Computed values

Crystal & Symmetry & System & Functional & Remark & Calculated band gap E$_{g}$ [eV] \\
\hline
rhombohedral Cs$_{2}$RbMg$_{3}$H$_{9}$ (cesium rubidium magnesium hydride) & R$\bar{3}$m & - & HSE06 hybrid DFT & - & 3.80 \\
monoclinic LiN$_{3}$ (lithium nitride) & C2/m & - & HSE06 hybrid DFT & - & 5.03 \\
orthorhombic FrNiH (francium nickel hydride) & Cmcm & on the lattice of FrPdH & HSE06 hybrid DFT & doubtful & 0.64 \\
SrCaSn2O6 & Pmc21 & on the lattice of SrCaPb2O6 & HISS & - & 3.62 \\